Calculated properties

PdCoSi4 (R-3m, No. 166), external pressure of 16 GPa by DFT-PBE => electronic density of states near the Fermi level (within about 0.4 eV) 0.209 states/eV per atom
WMoTe4 (P21/m, No. 11), under +3% shear between [010] and [001] by PBE+D3(BJ) => electronic density of states near the Fermi level (within about 0.4 eV) 0.336 states/eV per atom, energy relative to the unstrained structure 2.890 meV/atom, stress in shear 1.248 GPa
VTa2NbS8 (Pmmm, No. 47) by DFT-r2SCAN => electronic density of states near the Fermi level (within about 0.4 eV) 0.431 states/eV per atom, degree of spin polarisation around EF 28.08 %, largest local spin magnetic moment μ_spin 1.587 μ_B
Ni3Ag2Cu7 (P-4m2) by WC (remark: doubtful) => electronic density of states near the Fermi level (within about 0.4 eV) 0.571 states/eV per atom
W3ReS2Se6 (Pm, No. 6), (001) biaxial strain, ε = +0.5% by PBE+D3(BJ) => electronic density of states near the Fermi level (within about 0.4 eV) 0.211 states/eV per atom, energy relative to the unstrained structure 0.519 meV/atom, average in-plane normal stress (+ tensile, − compressive) 1.056 GPa
MnAl (Pm-3m), on the lattice of MnZn by DFT-r2SCAN (remark: doubtful) => electronic density of states near the Fermi level (within about 0.4 eV) 0.971 states/eV per atom
Hf5TaCN5 (P3m1), at 8 GPa by DFT-r2SCAN => electronic density of states near the Fermi level (within about 0.4 eV) 0.266 states/eV per atom
Cu2SbBr (P3m1, No. 156), external pressure of 2 GPa by DFT (LDA) => electronic density of states near the Fermi level (within about 0.4 eV) 0.367 states/eV per atom
In2AlN2Sb (Pm, No. 6) by DFT-PBEsol => electronic density of states near the Fermi level (within about 0.4 eV) 0.266 states/eV per atom
GaB5P3As3 (P3m1, No. 156) by rev-vdW-DF2 => electronic density of states near the Fermi level (within about 0.4 eV) 0.155 states/eV per atom
TaSi5C6 (P3m1, No. 156) by DFT (LDA) => electronic density of states near the Fermi level (within about 0.4 eV) 0.158 states/eV per atom
WRu3O8 (Pmmm), -0.5% biaxial strain in the (001) plane by DFT-PBEsol => electronic density of states near the Fermi level (within about 0.4 eV) 0.731 states/eV per atom, energy relative to the unstrained structure 1.291 meV/atom, average in-plane normal stress (+ tensile, − compressive) -3.316 GPa